DFT (r2SCAN) run on Ba3AgSn [P21/m] finished: net moment = 0.00 μB/atom